{"formula": "trigonal B3P2As", "sg": "No. 156", "xc": "DFT-PBEsol", "theoretical band-gap energy [eV]": 0.95}
{"formula": "Cs2Ba2Cl3Br3", "sg": "Pmm2", "xc": "HSE06@PBE", "theoretical band-gap energy [eV]": 5.32}
{"formula": "Mg5Cd3S8", "sg": "P-4", "xc": "GLLB-SC", "theoretical band-gap energy [eV]": 4.54}
{"formula": "orthorhombic Nb4CP3", "sg": "No. 47", "xc": "PW91", "theoretical band-gap energy [eV]": 0.00}
{"formula": "trigonal ScInGa2O6", "sg": "No. 156", "case": "at p = 6 GPa", "xc": "GW (G0W0 from PBE)", "theoretical band-gap energy [eV]": 3.65}
{"formula": "GaSe", "case": "sheet, +1.5% biaxial strain in its plane", "xc": "PBE0@PBE", "theoretical band-gap energy [eV]": 3.10}
{"formula": "monoclinic Sn2Sb2Se5", "sg": "No. 8", "case": "uniaxial strain ∥ [100]: -3%", "xc": "DFT (LDA)", "theoretical band-gap energy [eV]": 0.00}
{"formula": "tetragonal Pb2ZrTiO6", "sg": "No. 123", "case": "at p = 9 GPa", "xc": "LAK", "theoretical band-gap energy [eV]": 2.21}